Computed values

compound, symmetry, method, volume [Å³ per atom]
Sc-Mg-Co compound Sc12MgCo5, "Immm, No. 71", r2SCAN, 19.8